DFT results

U4Na3O12 [R-3] | r²SCAN+U | number of electrons in occupied 6d states per U atom 1.6 | uranium 6d band centre (filled states only, valence band top at zero) -3.90 eV | number of electrons in occupied 5f states per U atom 2.5 | uranium 5f band centre (filled states only, valence band top at zero) -1.85 eV | number of electrons in occupied 2p states per O atom 4.6 | oxygen 2p band centre (filled states only, valence band top at zero) -2.85 eV
Sn2Cu9Sc [R-3m] | r2SCAN meta-GGA | number of electrons in occupied 3d states per Sc atom 1.9 | centre of gravity of the occupied Sc 3d states with respect to the Fermi energy -2.23 eV | number of electrons in occupied 3d states per Cu atom 9.8 | centre of gravity of the occupied Cu 3d states with respect to the Fermi energy -3.15 eV | number of electrons in occupied 5s states per Sn atom 1.6 | centre of gravity of the occupied Sn 5s states with respect to the Fermi energy -7.37 eV
Mg8PtAg2 [C2/m] | r2SCAN meta-GGA | number of electrons in occupied 5d states per Pt atom 9.5 | centre of gravity of the occupied Pt 5d states with respect to the Fermi energy -3.40 eV | number of electrons in occupied 4d states per Ag atom 9.9 | centre of gravity of the occupied Ag 4d states with respect to the Fermi energy -5.47 eV
BaTlPSe4 [P21/m] | r²SCAN+rVV10 | number of electrons in occupied 6s states per Tl atom 1.9 | thallium 6s band centre (filled states only, valence band top at zero) -4.19 eV | number of electrons in occupied 6p states per Tl atom 1.0 | number of electrons in occupied 5p states per Ba atom 6.0 | barium 5p band centre (filled states only, valence band top at zero) -12.35 eV | number of electrons in occupied 3p states per P atom 3.0